DFT results

| compound | symmetry | theory | result |
|---|---|---|---|
| Cs₂TlCaCl₅ | #123 | r2SCAN+rVV10 | m_e* (DOS) 2.2 mₑ; effective density of states in the conduction band at 300 K 8.2e+19 cm⁻³; splitting between the lowest and second-lowest conduction bands 1.21 eV; effective mass of a hole (m*_h) 1.4 mₑ; hole density-of-states effective mass 2.0 mₑ; VB effective density of states at 300 K 7.3e+19 cm⁻³ |
| Mg2WO5 | Cmcm | DFT-r2SCAN | m_e* (DOS) 1.6 mₑ; effective density of states in the conduction band at 300 K 4.9e+19 cm⁻³; splitting between the lowest and second-lowest conduction bands 0.09 eV; effective mass of a hole (m*_h) 2.0 mₑ; hole density-of-states effective mass 2.3 mₑ; VB effective density of states at 300 K 8.5e+19 cm⁻³ |
| Cs₃PuCl₇ | #8 | r2SCAN+rVV10 | m_e* (DOS) 14 mₑ; effective density of states in the conduction band at 300 K 1.3e+21 cm⁻³; energy separation to the next conduction band of the same spin 0.35 eV; separation between the spin-up and spin-down conduction band minima 1.02 eV; effective mass of a hole (m*_h) 12 mₑ; hole density-of-states effective mass 9.7 mₑ |
| Tl(H2S)(SH) | P-1 | r2SCAN+rVV10 | m_e* (DOS) 1.2 mₑ; effective density of states in the conduction band at 300 K 3.2e+19 cm⁻³; splitting between the lowest and second-lowest conduction bands 0.80 eV; effective mass of a hole (m*_h) 1.4 mₑ; hole density-of-states effective mass 2.5 mₑ; VB effective density of states at 300 K 9.6e+19 cm⁻³ |
| C6H9KO8 | P21 | r2SCAN+rVV10 | m_e* (DOS) 2.2 mₑ; effective density of states in the conduction band at 300 K 8.3e+19 cm⁻³; splitting between the lowest and second-lowest conduction bands 0.35 eV; effective mass of a hole (m*_h) 9.3 mₑ; hole density-of-states effective mass 10 mₑ; VB effective density of states at 300 K 8.2e+20 cm⁻³ |
| Ba2MnIrO6 | Fm-3m | r2SCAN+U | m_e* (DOS) 5.3 mₑ; effective density of states in the conduction band at 300 K 3.1e+20 cm⁻³; energy separation to the next conduction band of the same spin 0.20 eV; separation between the spin-up and spin-down conduction band minima 2.51 eV; effective mass of a hole (m*_h) 0.56 mₑ; hole density-of-states effective mass 4.2 mₑ |
| CsCu₂F₅ | #14 | DFT-r2SCAN | m_e* (DOS) 12 mₑ; effective density of states in the conduction band at 300 K 1e+21 cm⁻³; energy separation to the next conduction band of the same spin 0.04 eV; hole density-of-states effective mass 19 mₑ; VB effective density of states at 300 K 2.1e+21 cm⁻³; separation of the two highest valence bands in the VBM spin channel 0.41 eV |
| LaAgPF | #129 | DFT-r2SCAN | m_e* (DOS) 0.19 mₑ; effective density of states in the conduction band at 300 K 2.1e+18 cm⁻³; splitting between the lowest and second-lowest conduction bands 0.65 eV; effective mass of a hole (m*_h) 0.36 mₑ; hole density-of-states effective mass 0.99 mₑ; VB effective density of states at 300 K 2.5e+19 cm⁻³ |
| OsTe₂Cl₁₂ | #2 | r2SCAN+rVV10 | m_e* (DOS) 9.8 mₑ; effective density of states in the conduction band at 300 K 7.6e+20 cm⁻³; energy separation to the next conduction band of the same spin 0.03 eV; effective mass of a hole (m*_h) 4.6 mₑ; hole density-of-states effective mass 5.3 mₑ; VB effective density of states at 300 K 3.1e+20 cm⁻³ |
| CuCoAs₂O₇ | #1 | r2SCAN+U | m_e* (DOS) 9.4 mₑ; effective density of states in the conduction band at 300 K 7.2e+20 cm⁻³; energy separation to the next conduction band of the same spin 2.12 eV; effective mass of a hole (m*_h) 9.9 mₑ; hole density-of-states effective mass 7.2 mₑ; VB effective density of states at 300 K 4.9e+20 cm⁻³ |
| CsInO2 | Pna21 | DFT-r2SCAN | m_e* (DOS) 0.37 mₑ; effective density of states in the conduction band at 300 K 5.6e+18 cm⁻³; splitting between the lowest and second-lowest conduction bands 1.80 eV; effective mass of a hole (m*_h) 6.7 mₑ; hole density-of-states effective mass 9.7 mₑ; VB effective density of states at 300 K 7.6e+20 cm⁻³ |
| K₂LiAlP₂ | #72 | DFT-r2SCAN | m_e* (DOS) 0.92 mₑ; effective density of states in the conduction band at 300 K 2.2e+19 cm⁻³; splitting between the lowest and second-lowest conduction bands 0.67 eV; effective mass of a hole (m*_h) 1.7 mₑ; hole density-of-states effective mass 3.3 mₑ; VB effective density of states at 300 K 1.5e+20 cm⁻³ |
| NaAg₂LuF₈ | #97 | DFT-r2SCAN | m_e* (DOS) 38 mₑ; effective density of states in the conduction band at 300 K 5.9e+21 cm⁻³; energy separation to the next conduction band of the same spin 0.00 eV; hole density-of-states effective mass 38 mₑ; VB effective density of states at 300 K 6e+21 cm⁻³; separation of the two highest valence bands in the VBM spin channel 0.00 eV |
| SrYb₂O₄ | #62 | DFT-r2SCAN | m_e* (DOS) 13 mₑ; effective density of states in the conduction band at 300 K 1.2e+21 cm⁻³; energy separation to the next conduction band of the same spin 0.00 eV; separation between the spin-up and spin-down conduction band minima 3.04 eV; effective mass of a hole (m*_h) 3.3 mₑ; hole density-of-states effective mass 2.2 mₑ |
| Ba₂Ti₅O₉ | #25 | r2SCAN+U | m_e* (DOS) 1.0 mₑ; effective density of states in the conduction band at 300 K 2.5e+19 cm⁻³; energy separation to the next conduction band of the same spin 0.15 eV; effective mass of a hole (m*_h) 1.0 mₑ; hole density-of-states effective mass 0.96 mₑ; VB effective density of states at 300 K 2.3e+19 cm⁻³ |
| KCoIrSe₃ | #11 | DFT-r2SCAN | m_e* (DOS) 9.3 mₑ; effective density of states in the conduction band at 300 K 7.1e+20 cm⁻³; energy separation to the next conduction band of the same spin 0.08 eV; effective mass of a hole (m*_h) 5.5 mₑ; hole density-of-states effective mass 8.8 mₑ; VB effective density of states at 300 K 6.5e+20 cm⁻³ |